DFT results

a (11-20)-oriented Li2Ba2SbBi surface (P-6m2) (film 9.8 angstroms in thickness) was studied in DFT-LDA, where its ionization potential equals 3.37 eV.
a (11-20)-oriented ZnMoN2 surface (P63/mmc) (film 4.3 angstroms in thickness) was studied in MACE-MPA-0 (machine-learned potential), where its surface energy equals 1.28 J/m².
A neutral scandium monovacancy (next to 6 N) in Sc3SnCN (P-3m1) (36-atom simulation cell) was studied in r²SCAN, where its mean outward shift of the defect site's first shell of neighbours equals 0.182 Å and its largest shift of a host atom equals 0.187 Å.
Within GGA-PBEsol, a (010)-oriented η-AuSn4 surface (Ccce) (film 17.6 angstroms in thickness) is found to have a work function of 4.08 eV.
Within r2SCAN+D3(BJ), a sheet of Hf2ZrS3Se3 (P31m) (1 layer) (remark: doubtful) is found to have an electron affinity of 5.05 eV.
barium molybdate (P21/m) was studied in HSE, where its formation energy equals -2.53 eV per atom. In the lab, BaMoO4 (I41/a) shows a formation enthalpy of -370 kcal/mol (298 K).
Within MS0, an arsenic atom occupying a germanium lattice site in Hf2Ge (I4/mcm) (1 of 8 replaced) is found to have a density of states within about 0.4 eV of the Fermi level of 0.414 states/eV per atom.
Within r2SCAN+D3(BJ), the (100) surface of Y2Au2Bi (P4/mbm) (11.8 Å film) is found to have a density of states within about 0.2 eV of the Fermi level of 0.620 states/eV per atom.
The (110) surface of Tl2ReCl2Br4 (C2/m) (11.5 Å film) was studied in HSE (remark: not the ground state), where its mean distance to the nearest neighbour equals 2.634 Å, its distance between the film's outermost nuclei equals 9.108 Å and its shortest distance between two atoms equals 2.345 Å.
The neutral hydrogen interstitial in CoPtNi6 (P-6m2) (24-atom simulation cell) was studied in r²SCAN, where its density of states within about 0.4 eV of the Fermi level equals 1.202 states/eV per atom, its spin polarisation near the Fermi level equals -74.36 %, its net spin moment of the cell equals 19.67 μB and its largest spin moment on one atom equals 2.107 μB.
a (001)-oriented ZrNiSi2 surface (Cmcm) (film 5.7 angstroms in thickness) was studied in r²SCAN, where its mean distance to the nearest neighbour equals 2.395 Å, its distance between the film's outermost nuclei equals 4.101 Å and its shortest distance between two atoms equals 2.214 Å.
Within HSE06+D3(BJ), a 2D sheet of WMoS4 (Cmm2) (2-layer stack) is found to have an ionization potential of 5.85 eV.
Ge substituting for Se in wurtzite MgSe (P63mc) (1 in 24) was studied in HSE (remark: doubtful: it includes the strain energy of another functional's geometry), where its substitution energy equals 5.18 eV.
The (010) surface of Sr2Pt2InSn3 (Cm) (11.1 Å film) was studied in PET-MAD-S 1.6 (machine-learned potential), where its surface energy equals 0.94 J/m².
Within rev-vdW-DF2, a (001)-oriented Rh2B surface (Pnnm) (film 7.9 angstroms in thickness) is found to have a theoretical band gap of 0.00 eV.
A slab cut parallel to the (11-20) plane of LaIrAs2 (about 10 Å thick, orientation given in the ordered crystal's axes, with cerium in place of the outermost lanthanum) was studied in PBEsol+SOC, where its net magnetic moment equals 0.08 μB per atom.